Simulation summary

Cs4OBr2 in I4/mmm by r²SCAN+rVV10 => field gradient Vzz (O) 1.09 ×10²¹ V/m², field gradient's asymmetry (O) 0.00, quadrupole coupling size (O) 0.675 MHz, highest NQR line (O) 0.202 MHz, field gradient Vzz (Br) -2.88 ×10²¹ V/m², field gradient's asymmetry (Br) 0.00
MgInPuCl6 in P-31c, trigonal by r²SCAN+U => calculated least direct gap 2.00 eV, calculated band gap with spin-orbit coupling 1.84 eV